Simulation summary

r2SCAN+rVV10 run on polar orthorhombic (Pca21) HfO2 with Si on 6.25% of the cation sites, zero stress, one Hf30Si2O64 SQS supercell, coherent switching, oxygen moving across the cation planes, Pbcm pathway finished: mean travel of the anions relative to the cations = 0.813 Å, effective charge of an anion over its travel = -2.05 e